With r²SCAN+rVV10, we obtain for monoclinic LiMg2GaTe4 [Pc, no. 7] a net magnetic moment of 0.00 μB/atom.
With PBEsol, we obtain for RbLiGaSbTeO8 [P-4] a net magnetic moment of 0.00 μB/atom.
With r²SCAN, we obtain for triclinic CaAl2GeO6 [P-1, no. 2] a net magnetic moment of 0.00 μB/atom.
Calculations on orthorhombic Rb2Mg17Te18 [Cmm2, no. 35] with r²SCAN+rVV10 yield a net magnetic moment of 0.00 μB/atom.
With HSE06, we obtain for tetragonal Ca7Cu8ZnO16 [P4mm, no. 99] a net magnetic moment of 0.00 μB/atom.
Calculations on hexagonal NiRh3 [P6_3/mmc, no. 194] with r²SCAN yield a net magnetic moment of 0.79 μB/atom.
With HSE06, we obtain for MgAs2O6 [Pbcn] a net magnetic moment of 0.00 μB/atom.
Calculations on triclinic Pt12AlSn8Sb3Te12 [P1, no. 1] with r²SCAN+rVV10 yield a net magnetic moment of 0.00 μB/atom.
With r²SCAN, we obtain for monoclinic CsB4C2N3 [C2/c, no. 15] a net magnetic moment of 0.00 μB/atom.
Calculations on CsHf12N15 [P-31m] with r²SCAN yield a net magnetic moment of 0.00 μB/atom.
With PBEsol, we obtain for monoclinic Cu6Sn5 [C2/m, no. 12] a net magnetic moment of 0.00 μB/atom.
With r²SCANh, we obtain for cubic Nd3Cu3Sb4 [I-43d, no. 220] (remark: 4f moments left out) a net magnetic moment of 0.00 μB/atom.
With r²SCAN, we obtain for trigonal Cs2Pd9Pt6Te30 [P-31m, no. 162] a net magnetic moment of 0.00 μB/atom.
With r²SCAN, we obtain for rhombohedral Sc4VC4Br [R-3m, no. 166] a net magnetic moment of 0.00 μB/atom.
Calculations on hexagonal MgPt2Si [P6_3/mmc, no. 194] with r²SCAN yield a net magnetic moment of 0.00 μB/atom.
Calculations on monoclinic Y3BiTi4O14 [C2/c, no. 15] with PBEsol yield a net magnetic moment of 0.00 μB/atom.
Calculations on hexagonal Sr5AgAs3 [P6_3/mcm, no. 193] with HSE06 yield a net magnetic moment of 0.00 μB/atom.
Calculations on trigonal Bi4TeI [P-3m1, no. 164] with r²SCAN+rVV10 yield a net magnetic moment of 0.00 μB/atom.
With r²SCAN+D4, we obtain for Hf3MoTe3O2F16 [C2] a net magnetic moment of 0.00 μB/atom.
Calculations on rhombohedral Na2Pb2TeSe2 [R-3m, no. 166] with r²SCAN+rVV10 yield a net magnetic moment of 0.00 μB/atom.
With r²SCAN, we obtain for orthorhombic Hf3BO [Pnma, no. 62] a net magnetic moment of 0.00 μB/atom.
With PBEsol, we obtain for MgPtZn [Imma] a net magnetic moment of 0.00 μB/atom.
Calculations on cubic CuHTe [P2_13, no. 198] with r²SCAN+rVV10 yield a net magnetic moment of 0.00 μB/atom.
With r²SCAN+D4, we obtain for tetragonal HfSiTe [P4/nmm, no. 129] a net magnetic moment of 0.00 μB/atom.
Calculations on tetragonal Pd2Bi [I4/mmm, no. 139] with r²SCAN yield a net magnetic moment of 0.00 μB/atom.
With r²SCAN+rVV10, we obtain for tetragonal Cu2InTe2 [I4/mmm, no. 139] a net magnetic moment of 0.00 μB/atom.
Calculations on monoclinic KSr2Si3ON5 [P2_1/c, no. 14] with r²SCAN yield a net magnetic moment of 0.00 μB/atom.
With r²SCAN, we obtain for monoclinic Au8Ge7P9 [Pc, no. 7] a net magnetic moment of 0.00 μB/atom.
Calculations on BaYSn2Se [P4/nmm] with r²SCAN+rVV10 yield a net magnetic moment of 0.00 μB/atom.
With r²SCAN+rVV10, we obtain for monoclinic Cu2MgSiTeSe3 [Cm, no. 8] a net magnetic moment of 0.00 μB/atom.
Calculations on Lu3NbO7 [C2221] with r²SCAN yield a net magnetic moment of 0.00 μB/atom.
With r²SCAN+rVV10, we obtain for triclinic KMoTe2 [P-1, no. 2] a net magnetic moment of 0.00 μB/atom.